Calculated properties

Crystal & Symmetry & Case & Functional & Remark & Result \\
\hline
Ag7 Cu1 & No. 69 & - & PBEsol+D3(BJ) & - & DOS within ~0.2 eV of E$_{F}$ 0.274 states/eV per atom \\
Cu1 Fe1 Hf4 P2 & No. 6 & +3% axial strain in the [001] direction & BEEF-vdW & - & DOS within ~0.2 eV of E$_{F}$ 0.614 states/eV per atom \\
Fe2 Ir1 Pt3 Rh3 & No. 8 & biaxially strained by +0.5% in the (010) plane & DFT-HSE06 & not the ground state & DOS within ~0.2 eV of E$_{F}$ 0.597 states/eV per atom; spin polarization near the Fermi level -9.78 %; maximum atom-resolved spin moment 3.652 Bohr magnetons \\
Au1 Cu2 Ga1 Se4 & No. 121 & biaxially strained by +1% in the (100) plane & DFT-PBEsol & doubtful: the average over energy may be far from the value at the Fermi level itself, and can even change the other way & DOS within ~0.2 eV of E$_{F}$ 0.599 states/eV per atom \\